At the DFT (PBEsol) level, Ce-substituted Pca2₁ ZrO₂, 6.25% of cation sites (at zero stress, single quasirandom Zr₃₀Ce₂O₆₄ supercell without domain walls, tensor axes: 1 long axis, 3 along P (P = 0 in fluorite)) (remark: not checked against measurements) shows a piezoelectric constant d33 of -2.9 pm/V, a piezoelectric constant d31 of -2.0 pm/V, a piezoelectric constant d32 of -3.1 pm/V, a piezoelectric constant d15 of -2.7 pm/V, a piezoelectric constant d24 of 9.8 pm/V and a piezoelectric constant d33,f of a clamped film (along c) of -4.66 pm/V.
At the r²SCAN+rVV10 level, Mg-V co-doped wurtzite AlN with 8.33% Mg and 4.17% V on the cation sites (zero external stress, random alloy modelled by one Al₄₂Mg₄V₂N₄₈ SQS, no domain walls) (remark: this method missed its lab check) shows a piezoelectric constant d33 of 6.2 pm/V, a piezoelectric constant d31 of -2.5 pm/V, a piezoelectric constant d15 of -2.5 pm/V and a piezoelectric constant d33,f of a clamped film (along c) of 4.61 pm/V.
According to DFT (PBEsol), polar orthorhombic (Pca21) Hf0.25Zr0.75O2 (stress-free, one quasi-random Zr24Hf8O64 cell, single domain, axis 1 the long one and 3 along the polarization as counted from fluorite) (remark: not checked against measurements) has a piezoelectric constant d33 of -2.4 pm/V, a piezoelectric constant d31 of -2.3 pm/V, a piezoelectric constant d32 of -2.7 pm/V, a piezoelectric constant d15 of -2.9 pm/V, a piezoelectric constant d24 of 9.0 pm/V and a piezoelectric constant d33,f of a clamped film (along c) of -4.05 pm/V.
At the DFT (r2SCAN) level, the wurtzite polymorph of Al₀.₆₇Sc₀.₃₃N with P substituting for 2.08 of every 100 anions (zero external stress, random alloy modelled by one Al₃₂Sc₁₆PN₄₇ SQS, no domain walls) (remark: the same calculation in r2SCAN+rVV10 missed its lab check) shows a piezoelectric constant d33 of 18.7 pm/V, a piezoelectric constant d31 of -6.7 pm/V, a piezoelectric constant d15 of -2.2 pm/V and a piezoelectric constant d33,f of a clamped film (along c) of 10.91 pm/V.
At the DFT (PBEsol) level, wurtzite ZnO with 8.33% Be on the cation sublattice (zero external stress, random alloy modelled by one Zn₄₄Be₄O₄₈ SQS, no domain walls) (remark: the same calculation in r2SCAN+rVV10 missed its lab check) shows a piezoelectric constant d33 of 10.4 pm/V, a piezoelectric constant d31 of -5.3 pm/V, a piezoelectric constant d15 of -12.0 pm/V and a piezoelectric constant d33,f of a clamped film (along c) of 5.29 pm/V.
At the DFT-LDA level, Mg-doped wurtzite GaN with 12.5% cation substitution and compensating N vacancies on 4.17% of N sites (zero external stress, random alloy modelled by one Ga₄₂Mg₆N₄₆ SQS, no domain walls) (remark: the same calculation in r2SCAN+rVV10 missed its lab check; the gap is narrow, which makes responses unsure) shows a piezoelectric constant d33 of 4.6 pm/V, a piezoelectric constant d31 of -2.2 pm/V, a piezoelectric constant d15 of -4.7 pm/V and a piezoelectric constant d33,f of a clamped film (along c) of 3.25 pm/V.
According to r²SCAN+rVV10, Li-Al co-doped wurtzite ZnO with 4.17% Li and 4.17% Al on the cation sites (zero external stress, random alloy modelled by one Zn₄₄Li₂Al₂O₄₈ SQS, no domain walls) (remark: this method missed its lab check) has a piezoelectric constant d33 of 12.5 pm/V, a piezoelectric constant d31 of -6.2 pm/V, a piezoelectric constant d15 of -13.7 pm/V and a piezoelectric constant d33,f of a clamped film (along c) of 6.11 pm/V.
At the DFT (PBEsol) level, wurtzite GaN with Mg on 8.33% of the cation sites and Si on 8.33% of the cation sites (stress-free, one quasi-random Ga40Mg4Si4N48 cell, single domain) (remark: the same calculation in r2SCAN+rVV10 missed its lab check) shows a piezoelectric constant d33 of 3.0 pm/V, a piezoelectric constant d31 of -1.6 pm/V, a piezoelectric constant d15 of -3.4 pm/V and a piezoelectric constant d33,f of a clamped film (along c) of 2.18 pm/V.
According to DFT-LDA, Ce-substituted Pca2₁ ZrO₂, 18.8% of cation sites (at zero stress, single quasirandom Zr₂₆Ce₆O₆₄ supercell without domain walls, tensor axes: 1 long axis, 3 along P (P = 0 in fluorite)) (remark: not checked against measurements) has a piezoelectric constant d33 of -3.6 pm/V, a piezoelectric constant d31 of 3.6 pm/V, a piezoelectric constant d32 of -2.5 pm/V, a piezoelectric constant d15 of 0.8 pm/V, a piezoelectric constant d24 of 12.1 pm/V and a piezoelectric constant d33,f of a clamped film (along c) of -3.29 pm/V.
According to hybrid DFT (HSE06), Pca21-phase Hf₀.₅Zr₀.₅O₂ with germanium on 3.12% of its cation sites and charge-uncompensated vacancies on 1.56% of its O sites (at zero stress, single quasirandom Zr₁₆Hf₁₅GeO₆₃ supercell without domain walls, tensor axes: 1 long axis, 3 along P (P = 0 in fluorite)) (remark: not checked against measurements) has a piezoelectric constant d33 of -1.9 pm/V, a piezoelectric constant d31 of -4.0 pm/V, a piezoelectric constant d32 of -2.2 pm/V, a piezoelectric constant d15 of -4.9 pm/V, a piezoelectric constant d24 of 6.5 pm/V and a piezoelectric constant d33,f of a clamped film (along c) of -3.63 pm/V.
According to r²SCAN+rVV10, polar orthorhombic (space group No. 29, Pca2_1) Hf₀.₅Zr₀.₅O₂ containing W on 12.5% of cation sites and compensating cation-site vacancies on 6.25% of cation sites (at zero stress, single quasirandom Zr₁₄Hf₁₂W₄O₆₄ supercell without domain walls, tensor axes: 1 long axis, 3 along P (P = 0 in fluorite)) (remark: not checked against measurements; the polar phase is strongly distorted; uncertain, as one strain is very soft; functionals disagree widely) has a piezoelectric constant d33 of -2.3 pm/V.
According to DFT (r2SCAN), Ce-doped polar orthorhombic (Pca2_1) HfO₂ with Ce on 12.5% of cation sites, the dopants filling adjacent cation planes normal to the polar phase's c axis in turn (stress-free Hf₂₈Ce₄O₆₄ cell, monodomain, 1 = long axis, 3 = polarization direction with fluorite as the nonpolar reference) (remark: not checked against measurements) has a piezoelectric constant d33 of -1.8 pm/V, a piezoelectric constant d31 of -3.7 pm/V, a piezoelectric constant d32 of -2.0 pm/V, a piezoelectric constant d15 of -2.7 pm/V, a piezoelectric constant d24 of 6.5 pm/V and a piezoelectric constant d33,f of a clamped film (along c) of -3.51 pm/V.
According to DFT (r2SCAN), wurtzite GaN with 8.33% Sb on the cation sublattice (zero external stress, random alloy modelled by one Ga₄₄Sb₄N₄₈ SQS, no domain walls) (remark: the same calculation in r2SCAN+rVV10 missed its lab check) has a piezoelectric constant d33 of 0.3 pm/V, a piezoelectric constant d31 of 0.0 pm/V, a piezoelectric constant d15 of -2.8 pm/V and a piezoelectric constant d33,f of a clamped film (along c) of 0.29 pm/V.
According to DFT (PBEsol), polar orthorhombic (Pca2_1) ZrO₂, Gd on 6.25% of cation sites, Si on 3.12% of cation sites, compensating O vacancies on 1.56% of O sites (at zero stress, single quasirandom Zr₂₉Gd₂SiO₆₃ supercell without domain walls, tensor axes: 1 long axis, 3 along P (P = 0 in fluorite)) (remark: not checked against measurements; functionals disagree widely) has a piezoelectric constant d33 of -0.6 pm/V and a piezoelectric constant d33,f of a clamped film (along c) of -1.28 pm/V.
At the DFT (PBEsol) level, wurtzite AlN with P on 4.17% of the anion sites (stress-free, Al48P2N46 cell, single domain) (remark: the same calculation in r2SCAN+rVV10 missed its lab check) shows a piezoelectric constant d33 of 6.0 pm/V, a piezoelectric constant d31 of -2.4 pm/V, a piezoelectric constant d15 of -3.1 pm/V and a piezoelectric constant d33,f of a clamped film (along c) of 4.61 pm/V.
According to r²SCAN+rVV10, wz-Al₀.₆₇Sc₀.₃₃N containing compensating V_cation (2.08% of cation sites) and V_N (2.08% of N sites) (zero external stress, random alloy modelled by one Al₃₁Sc₁₆N₄₇ SQS, no domain walls) has a piezoelectric constant d33 of 27.4 pm/V, a piezoelectric constant d31 of -9.4 pm/V, a piezoelectric constant d15 of -2.2 pm/V and a piezoelectric constant d33,f of a clamped film (along c) of 14.46 pm/V.